DFT results

Compound & Space group & Case & Method & Electronic DOS in a window of about ±0.4 eV centered on the Fermi energy [states/eV per atom] \\
\hline
RhTi$_2$ & I4/mmm & - & PBEsol & 0.629 \\
La4SbP2Se & P2/m & neutral O interstitial, 32-atom cell & r2SCAN & 0.207 \\